{"formula": "diamond cubic Si", "sg": "Fd-3m, cubic", "case": "defect pair of substitutional Zn and substitutional Te (Zn_{Si}–Te_{Si}), global-minimum configuration found for each charge state", "xc": "HSE06", "remark": "a charge isn't stable at this strain", "Ev-referenced +1/0 charge-state transition energy at -2% biaxial strain in the (001) plane, most favourable orientation [eV]": -0.003, "Ev-referenced +1/0 charge-state transition energy at +2% biaxial strain in the (001) plane, most favourable orientation [eV]": -0.065, "defect level E(+1/0) − Ev in the most stable orientation, uniaxially stressed along [110] to -1% strain [eV]": -0.008}